Simulation summary

AgNiF4 in Cmmm was studied in r2SCAN+U, where its Ni–F nearest-neighbor distance equals 1.92 Å and its Ag–F nearest-neighbor distance equals 2.11 Å. Within r2SCAN+U, BaCoO3 in C2 is found to have a Co–O nearest-neighbor distance of 1.84 Å and a Ba–O nearest-neighbor distance of 2.74 Å. Within r2SCAN+rVV10, CdAsSe2Cl in C2/m is found to have an As–Se nearest-neighbor distance of 2.42 Å, a Cd–Cl nearest-neighbor distance of 2.61 Å and a Cd–Se nearest-neighbor distance of 2.72 Å. ZnPtCl6 (zinc platinum chloride) in C2 was studied in r2SCAN+rVV10, where its Pt–Cl nearest-neighbor distance equals 2.33 Å and its Zn–Cl nearest-neighbor distance equals 2.43 Å. the Ti-Ga compound Ti7Ga3 in C2/m was studied in r²SCAN, where its Ti–Ga nearest-neighbor distance equals 2.73 Å and its shortest Ti–Ti distance equals 2.74 Å. Within r²SCAN, the Ca-Mg-Ag-Zn compound CaMgAgZn in F-43m is found to have a Ca–Ag nearest-neighbor distance of 3.02 Å, a Mg–Ag nearest-neighbor distance of 3.02 Å and a Mg–Zn nearest-neighbor distance of 3.02 Å. Within r²SCAN, SrAm3V4O16 (strontium americium vanadium oxide) in P-4m2 is found to have a V–O nearest-neighbor distance of 1.68 Å, an Am–O nearest-neighbor distance of 2.34 Å and a Sr–O nearest-neighbor distance of 2.43 Å. ScCu2Sn2 in I4/mmm was studied in r²SCAN, where its Cu–Sn nearest-neighbor distance equals 2.56 Å and its Sc–Sn nearest-neighbor distance equals 3.19 Å. C2H8INS in P21/c was studied in r2SCAN+rVV10, where its H–N nearest-neighbor distance equals 1.03 Å, its C–H nearest-neighbor distance equals 1.09 Å, its H–S nearest-neighbor distance equals 1.36 Å and its H–I nearest-neighbor distance equals 2.52 Å. the Ta-Cr-Zn compound TaCrZn in R-3m was studied in r²SCAN, where its shortest Cr–Cr distance equals 2.33 Å, its shortest Zn–Zn distance equals 2.44 Å, its Cr–Zn nearest-neighbor distance equals 2.55 Å and its Ta–Cr nearest-neighbor distance equals 2.81 Å. Within r²SCAN, the Zr-Ni compound ZrNi5 in P6/mmm is found to have a shortest Ni–Ni distance of 2.35 Å and a Zr–Ni nearest-neighbor distance of 2.72 Å. Within r²SCAN, Sc2MgIn5 in Pbam is found to have a Mg–In nearest-neighbor distance of 3.07 Å and a Sc–In nearest-neighbor distance of 3.10 Å. Within r²SCAN, the Hf-V-Co compound Hf2VCo3 in R-3m is found to have a V–Co nearest-neighbor distance of 2.38 Å and a Hf–Co nearest-neighbor distance of 2.75 Å. the La-Zn-Ga compound LaZn9Ga3 in C2/m was studied in r²SCAN, where its shortest Zn–Zn distance equals 2.48 Å, its Zn–Ga nearest-neighbor distance equals 2.60 Å and its La–Zn nearest-neighbor distance equals 3.19 Å. Within r²SCAN, Tl2CuMn2Se6 in C2/m is found to have a Cu–Se nearest-neighbor distance of 2.51 Å, a Mn–Se nearest-neighbor distance of 2.51 Å and a Tl–Se nearest-neighbor distance of 3.16 Å. the K-Sr-Hg-Bi compound KSrHgBi in F-43m was studied in r2SCAN+rVV10, where its K–Bi nearest-neighbor distance equals 3.52 Å, its K–Hg nearest-neighbor distance equals 3.52 Å and its Sr–Hg nearest-neighbor distance equals 3.52 Å. Within r²SCAN, SrSn5 in Immm is found to have a shortest Sn–Sn distance of 2.94 Å and a Sr–Sn nearest-neighbor distance of 3.57 Å. C15 HfFe2 in Fd-3m was studied in r²SCAN, where its shortest Fe–Fe distance equals 2.49 Å and its Hf–Fe nearest-neighbor distance equals 2.91 Å. La3Si4 (lanthanum silicide) in Cmcm was studied in r²SCAN, where its shortest Si–Si distance equals 2.45 Å and its La–Si nearest-neighbor distance equals 3.09 Å. the Ta-Mo-Ir compound Ta2MoIr in P4/mmm was studied in r²SCAN, where its Ta–Ir nearest-neighbor distance equals 2.77 Å and its Ta–Mo nearest-neighbor distance equals 2.77 Å. Within r2SCAN+rVV10, C11H8Br2 in P21 is found to have a C–H nearest-neighbor distance of 1.07 Å, a shortest C–C distance of 1.21 Å and a C–Br nearest-neighbor distance of 1.90 Å. Within r²SCAN, EuC2 (europium carbide) in C2/c is found to have a shortest C–C distance of 1.26 Å and a Eu–C nearest-neighbor distance of 2.61 Å. C16H19BrO3 in P-1 was studied in r2SCAN+rVV10, where its C–H nearest-neighbor distance equals 1.08 Å, its C–O nearest-neighbor distance equals 1.21 Å, its shortest C–C distance equals 1.39 Å and its C–Br nearest-neighbor distance equals 1.90 Å. CaCdSiO4 in Pnma was studied in r²SCAN, where its Si–O nearest-neighbor distance equals 1.63 Å, its Cd–O nearest-neighbor distance equals 2.28 Å and its Ca–O nearest-neighbor distance equals 2.30 Å. Within r²SCAN, the Pt-Au compound PtAu2 in P-3m1 is found to have a shortest Au–Au distance of 2.85 Å and a shortest Pt–Pt distance of 2.85 Å. BC9N2Br2Cl5F2 in P-1 was studied in r2SCAN+rVV10, where its C–N nearest-neighbor distance equals 1.34 Å, its B–F nearest-neighbor distance equals 1.38 Å, its shortest C–C distance equals 1.39 Å, its C–Cl nearest-neighbor distance equals 1.68 Å and its C–Br nearest-neighbor distance equals 1.85 Å. the Sc-Mg-Rh compound ScMgRh in Pnma was studied in r²SCAN, where its Mg–Rh nearest-neighbor distance equals 2.65 Å and its Sc–Rh nearest-neighbor distance equals 2.71 Å. Within r2SCAN+rVV10, Rb2ZnCrS4 (rubidium zinc chromium sulfide) in Fddd is found to have a Cr–S nearest-neighbor distance of 2.19 Å, a Zn–S nearest-neighbor distance of 2.31 Å and a Rb–S nearest-neighbor distance of 3.42 Å. LaPu2F11 (lanthanum plutonium fluoride) in Ibam was studied in r2SCAN+U, where its Pu–F nearest-neighbor distance equals 2.19 Å and its La–F nearest-neighbor distance equals 2.42 Å. Within r2SCAN+U, TlNi3O6 (thallium nickel oxide) in C2/m is found to have a Ni–O nearest-neighbor distance of 1.86 Å and a Tl–O nearest-neighbor distance of 2.15 Å. Within r²SCAN, the Ti-Pd-Au compound TiPd4Au2 in C2/m is found to have a shortest Pd–Pd distance of 2.72 Å, a Ti–Pd nearest-neighbor distance of 2.73 Å and a Pd–Au nearest-neighbor distance of 2.78 Å. C3H5NS2 in P-1 was studied in r2SCAN+rVV10, where its H–N nearest-neighbor distance equals 1.03 Å, its C–H nearest-neighbor distance equals 1.09 Å, its C–N nearest-neighbor distance equals 1.32 Å and its C–S nearest-neighbor distance equals 1.68 Å.